Computed values

We ran rev-vdW-DF2 on COH on Mo(321) and found that its shortest adsorbate-to-substrate C–Mo bond distance is 2.11 Å, its shortest adsorbate-to-substrate O–Mo bond distance is 2.32 Å, its d_C–O of the adsorbed species is 1.45 Å and its d_O–H of the adsorbed species is 0.98 Å.